Simulation summary

Crystal; Case; Functional; Remark; Result
gaseous CH2FCHF2; name: 1,1,2-trifluoroethane; r²SCAN-D4//ωB97X-D3(BJ); "not checked against measurements; the ion is at best metastable"; "adiabatic electron affinity (the anion is in loosely held pieces) -0.21 eV; anion vertical detachment energy (the anion is in loosely held pieces) 3.47 eV"
gaseous CF3C(O)OC(O)CF2; -; ωB97M-V//ωB97X-D3(BJ); not checked against measurements; adiabatic electron affinity 2.60 eV
gaseous Cl2; name: chlorine; PBE0-D3(BJ)//ωB97X-D3(BJ); this method's mean absolute error is over its lab check's limit; adiabatic electron affinity 2.54 eV
gaseous Al(iPr)Cl2; name: dichloro(isopropyl)aluminium; ωB97M-V//ωB97X-D3(BJ); not checked against measurements; "adiabatic electron affinity 0.79 eV; anion vertical detachment energy 1.81 eV"
gaseous GeMe(NH2); name: amido(methyl)germanium; ωB97M-V//ωB97X-D3(BJ); "not checked against measurements; more diffuse functions might bind the anion more; the ion is at best metastable"; "adiabatic electron affinity -0.09 eV; anion vertical detachment energy 0.17 eV"
gaseous Si2H5(NiPr2); name: (diisopropylamino)disilane; ωB97M-V//ωB97X-D3(BJ); the ion is at best metastable; adiabatic electron affinity -0.65 eV
gaseous Hf(OH); name: hydroxohafnium; ωB97M-V//ωB97X-D3(BJ); "not checked against measurements; an electronic state is unsure; more diffuse functions might bind the anion more; the ion is at best metastable"; adiabatic electron affinity -0.16 eV
gaseous HfCp2Me; name: bis(cyclopentadienyl)(methyl)hafnium; ωB97M-V//ωB97X-D3(BJ); "not checked against measurements; more diffuse functions might bind the anion more"; "adiabatic electron affinity 0.09 eV; anion vertical detachment energy 0.16 eV"
gaseous InH(NMe3); name: hydrido(trimethylamine)indium; CCSD(T)//ωB97X-D3(BJ); "not checked against measurements; the ion is at best metastable; a dipole-bound anion wouldn't show in this basis"; adiabatic electron affinity (the anion is in loosely held pieces) -0.13 eV
gaseous AlH2(NHMe); name: dihydrido(methylamido)aluminium; ωB97M-V//ωB97X-D3(BJ); "not checked against measurements; the ion is at best metastable"; "adiabatic electron affinity -0.24 eV; anion vertical detachment energy 0.41 eV"
gaseous SiFCl2I; name: dichlorofluoroiodosilane; PBE0-D3(BJ)//ωB97X-D3(BJ); not checked against measurements; "adiabatic electron affinity 1.20 eV; anion vertical detachment energy 2.80 eV"
gaseous MoMeF; name: fluoro(methyl)molybdenum; CCSD(T)//ωB97X-D3(BJ); "not checked against measurements; a ground state's spin is unsure"; "adiabatic electron affinity 1.07 eV; anion vertical detachment energy 1.96 eV"
gaseous C6HF4 (SMILES Fc1[c]cc(F)c(F)c1F); -; ωB97M-V//ωB97X-D3(BJ); not checked against measurements; adiabatic electron affinity 2.53 eV
gaseous CF3OCF=CF2; name: perfluoro(methyl vinyl ether); PBE0-D3(BJ)//ωB97X-D3(BJ); this method's mean absolute error is over its lab check's limit; adiabatic electron affinity 0.29 eV
gaseous IrH(PF3); name: hydrido(trifluorophosphine)iridium; r²SCAN-D4//ωB97X-D3(BJ); "not checked against measurements; includes a large, rough spin-orbit shift"; adiabatic electron affinity 2.19 eV
gaseous SiMeCl2; name: dichloro(methyl)silicon; ωB97M-V//ωB97X-D3(BJ); -; adiabatic electron affinity 2.29 eV